How well do first-principles methods describe Tb2Co7B3 (P6/mmm)?

Lattice constant a: calculated: PBE 5.033 Å | expt.: 5.057 Å (298 K); 5.061 Å (298 K)
Lattice constant c: calculated: PBE 12.73 Å | expt.: 12.846 Å (298 K); 12.83 Å (298 K)